DFT results

We ran PBE0-D3(BJ)//ωB97X-D3(BJ) on the gas-phase dissociation AsPhCl2 → AsPhCl + Cl (remark: not checked against measurements) and found that its bond dissociation energy at 0 K is 3.17 eV. We ran PBEsol on rescaled r²SCAN geometries (VASP) on Zr_Ru at the (111) intrinsic stacking fault in cubic elemental ruthenium (Ru) [Fm-3m] (with respect to the same site in the bulk) (remark: not checked against measurements) and found that its site energy at 1.1 Å from the fault center (hexagonal stacking) is 0.455 eV, its site energy at 3.2 Å from the fault center (cubic stacking) is 0.078 eV and its site energy at 5.4 Å from the fault center (cubic stacking) is -0.089 eV. When the aqueous cleavage of the Ge-Ge bond of GeH(SiH3)2-GeH3 (a cluster model of SiGe) by OH⁻ (3 further explicit waters, etchant at 1 mol/L, direct path with no adduct) is calculated with ωB97M-V/SMD//B3LYP-D4 (remark: this method missed its lab check), the electronic energy of the entrance-channel complex relative to the separated-reactant asymptote is -24.0 kJ/mol, the electronic energy of the first transition state relative to the separated reactants (Ge-O forms, Ge-Ge breaks and H transfer) is 28.2 kJ/mol, the electronic energy of the intermediate (bond cleaved, new group on the center) relative to the separated reactants is 22.8 kJ/mol, the relative electronic energy of TS2 (H transfer, separated reactants as zero) is 72.3 kJ/mol and the electronic energy of the post-reactive complex measured from the reactants at infinite separation is 1.0 kJ/mol. When the gas-phase reaction Si2H6 → 2 SiH3 is calculated with r²SCAN-D4//PBE0-D3(BJ) (remark: not checked against measurements), the ΔrH(298 K) is 297.3 kJ/mol. We ran r²SCAN on an O atom (bonded to 2 Ga and 1 Zn; 3.86 Å from the defect) at interstitial H (charge +1; as a hydroxyl; nearest metals In at 2.5 Å, In at 2.7 Å, Ga at 3.0 Å, In at 3.2 Å and In at 3.3 Å) in amorphous In-Ga-Zn oxide (In:Ga:Zn = 1:4:1) (remark: not checked against measurements; a learned potential made the glass; without the cell's charged background, about 0.2 eV higher per unit of positive charge; with the core hole its sign may differ) and found that its initial-state O 1s core-level shift (CLS) from the mean O binding energy in the defect-free film is 0.14 eV and its initial-state chemical shift of the O 1s XPS binding energy from the same atom's defect-free value is 0.17 eV. When an O atom (bonded to 1 In, 1 Ga and 1 Zn; to 1 In, 1 Ga and 2 Zn without the defect; 2.51 Å from the defect) at an O vacancy (charge 0; the missing O was bonded to 3 In and 1 Ga; nearest metals In at 1.5 Å, In at 2.1 Å, Ga at 2.5 Å, In at 2.8 Å and Ga at 3.5 Å) in amorphous InGaZnO4 is calculated with LAK on r²SCAN geometries (remark: such values missed their lab check; a learned potential made the glass), the ¹⁷O QCC (C_Q) is 5.33 MHz. When the Cl(O)-H(i) complex in alpha-aluminium oxide (charge +1, spin 1/2, about C1 symmetry, nucleus: O with 4 Al at 1.86 to 2.00 Å and 1 H at 2.04 Å, 2.04 Å from the atom with the most spin, mean of 2 alike) is calculated with HSE06 (remark: this charge is never the stable one), the l = 1 component of the spin population in the atom's PAW sphere is 0.046 electrons. When Sn on Si's site in β-Si3N4 [P63/m] (neutral, averaged over directions) is calculated with HSE06 (partly with r²SCAN force constants) + T-matrix and Boltzmann transport (remark: the same calculation in r2SCAN missed its lab check; may not be converged in the phonon mesh; rough, as it's largely extrapolated to long waves; this method makes the pure crystal's conductivity far too high), the phonon heat conductivity for 1 × 10²¹ defects per cubic centimeter at 300 K is 23.7 W/m·K.